Simulation summary

a-In–Ga–Zn–O with cation ratio In:Ga:Zn = 3:1:2, Ga atom (bonded to 4 O at 1.84 to 1.88 Å) (the higher in coupling of 2 such), quenched structure 4, no defects by HSE06 on r²SCAN geometries (remark: such values missed their lab check; a learned potential made the glass) → nuclear quadrupole coupling constant C_Q of ⁷¹Ga 10.3 MHz
Ir in Fm-3m, B step (close-packed, with a triangular microfacet) on the (111) surface, unreconstructed, one layer high, from the vicinal (775) surface with terraces 14.9 Å wide by r²SCAN+rVV10 on rescaled PBEsol geometries (remark: such dipoles came out smaller than the few measured ones) → dipole moment per step-edge period μ_step (positive for a work function decrease) 0.223 D
oxygen vacancy with incorporated nitrogen near the interface between amorphous HfO2 and the amorphous InGa3Zn2O8 beneath it, 0.2 Å from interface 1 on the amorphous HfO2 side by HISS (remark: one site in one model; the passivant doesn't stay bonded at the defect; includes a wider rearrangement of the stack; the same calculation in HSE06 missed its lab check) → ε(+4/+3) − E_VBM, a-InGa3Zn2O8 2.40 eV
amorphous phase of InGaZnO4, reaction Zn-O + H2O → Zn-OH + H-O of one molecule with one Zn-O bond, one reaction site chosen for a low transition state: 1.97 Å bond, attacked Zn 4-fold coordinated by O, leaving O linked to 2 Zn and 2 In, making angles of 84°, 113° and 166° with the bond by r²SCAN on r²SCAN+rVV10 geometries (remark: not checked against measurements; a learned potential made the glass; other bonds change too; the search is unsure in glasses with a metal) → energy of the unreacted molecule adjacent to the bond vs. the isolated molecule and guest-free glass -0.15 eV
the reaction CHC* → C2* + H* on Al-terminated γ-TiAl(110) by rev-vdW-DF2 (remark: this method missed its lab check) → reaction barrier measured from the adsorbed reactant 1.28 eV
w-AlN:In with In at 8.33% of cation sites, film orientation (0001), -2% biaxial strain, single quasi-random Al44In4N48 supercell, lowest unconstrained path located for switching 48 formula units by PBEsol (remark: not checked against measurements) → activation barrier for ferroelectric switching 99.1 meV per formula unit
gaseous RuCpCl(CO)2, name: dicarbonylchloro(cyclopentadienyl)ruthenium by ωB97X-D3(BJ) → Cl–Ru–Cp(centroid) 121 °
amorphous phase of Al2O3, reaction Al-O + H2S → Al-SH + H-O of one molecule with one Al-O bond, attack on Al bonded to 4 O, cleaving one typical 1.75 Å bond to O that links 3 Al, at 123° and 132° to that bond by r²SCAN on r²SCAN+rVV10 geometries (remark: the same calculation in r2SCAN+rVV10 missed its lab check on reaction energies; a learned potential made the glass; other bonds change too; the search is unsure in glasses with a metal; the attacked bond doesn't fully break) → ΔrE relative to the infinitely separated molecule and glass, negative if exoergic 3.55 eV
baddeleyite (ZrO2), boron at an interstitial site by r²SCAN → QTAIM charge of the B atom with the defect in the +3 charge state 2.39 e, QTAIM charge of the B atom with the defect in the +1 charge state 1.17 e, QTAIM charge of the B atom with the defect in the -1 charge state 0.45 e
gas-phase ion-pair formation e⁻ + La(iPr-fmd)2 → La(iPr-fmd)⁺ (rearranged) + iPr-fmd⁻ + e⁻, iPr-fmd: N,N'-diisopropylformamidinato by B2GP-PLYP-D3(BJ)//ωB97X-D3(BJ) (remark: not checked against measurements) → 0 K thermochemical threshold energy 7.38 eV
single Al adatom on a monolayer of Al adopting the in-plane lattice of Cu(111) by r²SCAN+rVV10 (remark: this method missed its lab check on metal adatoms; the adatom is metastable, as it's lower once it enters or rearranges the surface; the adatom is partly embedded, or the surface buckles under it; the added element's arrangement is assumed) → adatom adsorption energy, E_ads = E(slab+atom) − E(slab) − E(atom) -3.033 eV
monoclinic HfO2, arsenic substitutional on hafnium, net spin moment: 0 μB for charge -3, 1 μB for charge -4 by r²SCAN (remark: one charge is never the lowest (negative U); the same atoms are lower as another defect; a lower electronic state was found; it has rearranged away from the named sites; one charge would lose its carrier to a band; from an extrapolated curve; such values missed their lab check) → relaxation energy in charge state -4, from the equilibrium geometry of charge state -3 3.01 eV
bare Si(100), with buckled dimers (p(2×2)), one impact of a neutral 35 eV Ar atom, incident along the normal, aimed at a point 0.1 Å from the highest Si atom, on a line that passes 0.10 Å from Si at the top and 1.82 Å from Si 1.4 Å below the top, slab at 0 K, at the moment of the greatest force on the projectile by HSE06 on r²SCAN geometries (remark: not checked against measurements; one trajectory, not a mean) → potential energy change ΔE_pot from the resting slab and far-off projectile 13.96 eV
AlH3Cl(a) → AlH2Cl(a) + H(a) on NiAl(110)-Al/Ni by rev-vdW-DF2 (remark: this method missed its lab check) → reaction barrier measured from the adsorbed reactant 0.05 eV
a (001) superlattice of rutile TiO2 and GeO2, 7 and 1 cation planes in turn, stress-free, space group C2/m, the ideal rutile cell's axes a ≤ b by LDA (remark: the same calculation in r2SCAN+rVV10 missed its lab check; undoped rutile TiO2 comes out much too soft) → soft-mode frequency (E ∥ a) 60 cm⁻¹, polar soft-mode frequency ωSM along b 60 cm⁻¹, c-axis soft-mode frequency 109 cm⁻¹, relative weight of the soft mode in the phonon part of the permittivity (E ∥ a) 0.16, fractional soft-mode contribution to ε_ion along b 0.16, fraction of the c-axis ionic permittivity due to the soft mode 0.48
the gas-phase dissociative electron attachment e⁻ + AuMe(PH3) → Au(PH3) + CH3⁻ by ωB97M-V//ωB97X-D3(BJ) (remark: not checked against measurements) → 0 K thermochemical threshold energy 3.18 eV
gas-phase dissociative ionization e⁻ + HfCp2Br2 → HfCpBr2 + Cp⁺ + 2 e⁻ by PBE0-D3(BJ)//ωB97X-D3(BJ) (remark: not checked against measurements) → 0 K thermochemical threshold energy 12.14 eV
B2 IrAl in Pm-3m, #221 by PBEsol + Boltzmann transport with electron-phonon scattering (remark: the same calculation in r2SCAN missed its lab check) → ρph(295 K) 3.23 micro-ohm cm, EMFP at 295 K (ρλ product / phonon-limited resistivity) 70.7 nm
bare Pt(111), (dimethylamino)trimethylsilane adsorbed, 1.07 nm² cell, gas at 10 Pa by transition-state theory on r²SCAN+rVV10 (remark: its electronic state is in doubt) → log10 of the equilibrium site occupancy (fraction of sites) by the intact molecule at 250 °C, neglecting reactions -0.3
transition state of the gas-phase abstraction Ir(MeCp)(cod) + CH3 → Ir(cyclo[C(CH2)CHCHCHCH])(cod) + CH4, doublet path; cod: 1,5-cyclooctadiene by ωB97X-D3(BJ) → imaginary frequency ν‡ (absolute value) 1812 cm⁻¹, total Hirshfeld charge of the reactant 1 fragment 0.01 e, Nα − Nβ on the first reactant fragment 0.48
HfB2 in P6/mmm, Cu migration by the vacancy mechanism, on Hf's site, paired with a vacancy of Hf by HSE06 on r²SCAN geometries (remark: not checked against measurements; an upper bound; a hybrid on so coarse a k-mesh is unreliable in a metal; activation energies built on it missed their lab check) → migration barrier within the (001) plane 4.61 eV
the aqueous cleavage of the Si-N bond of Si(OH)2F-NHSiH3 (a cluster model of silicon nitride) by HF, 3 further explicit waters, etchant at 1 mol/L, associative path by PBE0-D3(BJ)/SMD//B3LYP-D4 (remark: this method missed its lab check; the change with temperature is unreliable; ωB97M-V's Si-N barriers are far below those from measured etch rates) → log10 of the per-bond transition state theory rate in s⁻¹ at 80 °C in 1 M etchant 5.1
bare CoSi2(111), ending in a Si-Co-Si trilayer, C atom (in C2H3O; bonded to 3 H and C) of reacted acetic acid (split into C2H3O (on Co and Si) and OH (on Si)), coverage 0.91 per nm² by r²SCAN on r²SCAN+rVV10 geometries (remark: other products may be lower) → ground-state partial charge on C from Bader analysis -0.02 e, q_Bader(C) with the core hole (hole charge included) -1.13 e, Bader electron gain ΔN of the adsorbate in response to core ionization (overestimates the transferred charge) 0.59
cubic BAs in F-43m, vacancy of B, net spin 2 μB at charge -1 and 1 μB at charge -2 by r²SCAN (remark: the spin is unsure; such energies were too low in their lab check) → vertical emission energy for radiative electron capture at charge state -1 0.41 eV, vertical electron photoionization energy of the defect in charge state -2 0.57 eV, vertical luminescence energy for valence-band hole capture, initial defect charge -2 0.81 eV, vertical hole photoionization energy of the defect in charge state -1 0.97 eV
clean AlN(10-10), O atom (in C5H7O2; bonded to C, and to Al of the surface; O-C 1.37 Å, O-surface Al 1.75 Å) of reacted acetylacetone (enol) (split into C5H7O2 (on Al and N) and H (on N)), areal coverage of 1.08 per square nanometer by r²SCAN on r²SCAN+rVV10 geometries (remark: other products may be lower) → ground-state partial charge on O from Bader analysis -1.38 e, q_Bader(O) with the core hole (hole charge included) -0.79 e, Bader electron gain ΔN of the adsorbate in response to core ionization (overestimates the transferred charge) 0.17
H-transfer step from adsorbed CH3CC to the Co(0001) surface, CH3CC* → CH2CC* + H* by harmonic transition-state theory on r²SCAN+rVV10//rev-vdW-DF2 (remark: the same calculation in rev-vdW-DF2 missed its lab check on barriers) → log10 k_fwd (s⁻¹) at 200 °C 6.1, log10 k_fwd (s⁻¹) at 300 °C 7.2, log10 k_fwd (s⁻¹) at 400 °C 8.1, 300 °C reverse rate constant per site at unit coverages, log10(k/s⁻¹) 8.7
Σ51 (772)[1-10] symmetric tilt grain boundary in bcc Nb by r²SCAN + Landauer transport (remark: this method missed its lab check) → specific resistance (resistance × area) 0.617 fΩ m², ⟨R⟩, average electron reflection probability 53.5 %, conductance per area from the Landauer formula 0.8674 ×10¹⁵ S/m²
Si4O5N2 layer on the (001) surface of silicon, Si atom (bonded to 2 O at 1.61 to 1.62 Å, 1 N at 1.83 Å and 1 Si at 2.33 Å; 2.3 Å from the defect's centre; 0.9 Å into the amorphous Si4O5N2 from the interface) at interstitial H (charge +1; 1.7 Å into the amorphous Si4O5N2 from the interface) in a stack by HSE06 (remark: one small model of the interface) → Si IAO charge (ground state) 1.28 e
bare Ru(0001), 2,2,6,6-tetramethyl-3,5-heptanedione (enol) adsorbed, 1.57 nm² cell by r²SCAN+rVV10 → E_ads of the molecule (negative = bound) -2.46 eV
outward hopping of N atoms at the Al-terminated (001) facet of θ-CuAl2, adsorbed nitrogen at 9.6 atoms per nm² (7 per cell), only the most loosely bound atom below the surface, moving from its most favorable site between 2.15 and 4.3 Å deep to the most favorable one at most 2.15 Å deep by rev-vdW-DF2 (remark: not checked against measurements; the layer reconstructs the surface, and other reconstructions may be lower; a whole plane shifted sideways, so it may depend on the slab's size; metastable, as a structure with another adatom moved lies lower; a lower minimum on the inner side makes the barrier from there higher; the saddle leads to a state with another adatom moved) → overall energy barrier without zero-point correction 1.20 eV, zero-point energy correction to the barrier -0.03 eV, prefactor of the rate constant at 300 °C 9.4e+12 s⁻¹
H–P bond scission of PH* to H* + P* over the Si termination of NiSi2(111) by harmonic transition-state theory on r²SCAN+rVV10//rev-vdW-DF2 (remark: the same calculation in rev-vdW-DF2 missed its lab check on barriers) → log10 k_fwd (s⁻¹) at 200 °C 12.0, log10 k_fwd (s⁻¹) at 300 °C 12.2, log10 k_fwd (s⁻¹) at 400 °C 12.3, 300 °C reverse rate constant per site at unit coverages, log10(k/s⁻¹) 7.4
the aqueous conversion of [Ce(C2H5O7P2)(OH)(H2O)5]⁻ (square antiprismatic, doublet, ligand bound by 2 phosphoryl O, protonated at alcohol O and phosphoryl O) to [Ce(C2H5O7P2)(OH)(H2O)3]⁻ (octahedral, doublet, ligand bound by 2 phosphoryl O, protonated at alcohol O and phosphoryl O), balanced by liquid water; ligand, in any protonation state: 1-hydroxyethane-1,1-diphosphonate by LC-ωPBE-D3(BJ)/SMD//B3LYP-D4 with no outer waters (remark: not checked against measurements) → standard ΔG at 25 °C -22.6 kJ mol⁻¹